At the DFT (PBEsol) level, the (11-20) surface of HfC (P63mc) (5.7 Å film) shows an ionization energy of 3.50 eV.